Simulation summary

formula	system	functional	remark	base-10 logarithm of the rate constant (s⁻¹) at 300 °C, with the adsorbed state as the initial state	base-10 logarithm of the rate constant (s⁻¹) at 400 °C, with the adsorbed state as the initial state
hydroxylated α-cristobalite SiO2(101) with 4.9 single silanols per nm²	reaction O-H* + SbI3 → O-SbI2* + HI (first ligand exchange), surface supercell of 1.63 nm²	transition-state theory on r2SCAN+rVV10	this method missed its lab check on barriers; a higher saddle may lie on the way; the products lie above the transition state	5.1	6.1